First-principles data

Calculations on conduction electrons in tritin octafluoride [P21/c, no. 14] with HSE06 + SOC yield a maximum S²σ/τ at 300 K for abs(S) ≥ 100 μV/K of 14 ×10¹⁰ W/(m K² s). With HSE06 + SOC, we obtain for holes in K2HfF6 [C2/c] (remark: The holes are so heavy that they may hop rather than move in bands, which the calculation assumes) a peak thermoelectric power factor per relaxation time at 300 K of 8.0 ×10¹⁰ W/(m K² s), a peak thermoelectric power factor per relaxation time at 600 K of 5.9 ×10¹⁰ W/(m K² s) and a peak thermoelectric power factor per relaxation time at 900 K of 4.6 ×10¹⁰ W/(m K² s).